A nanosheet of SSbScTe₂ was studied in LDA, where its calculated smallest direct gap equals 1.157 eV. Within LAK, CIn₂KP (space group #99) (-2.25% biaxial strain in the (110) plane) is found to have a calculated smallest direct gap of 0.718 eV.